At the MACE-MPA-0 (machine-learned potential) level, the Re_Ta defect in cubic Laves phase TaCr2 (site fraction 1/8) shows a substitution energy of 0.34 eV.
According to PET-OMAD-S (machine-learned potential), the Si_B defect in Al1 B1 Ga2 N4 in P-42m (site fraction 1/4) has a substitution energy of -1.10 eV.